First-principles data

GeH4 on Si(110) whose top Si atoms each carry one H, coverage 0.80 per nm², intact; r²SCAN+rVV10; shortest nonbonded distance from adsorbate Ge to surface H 3.07 Å; largest change in Ge-H bond length on adsorption 0.003 Å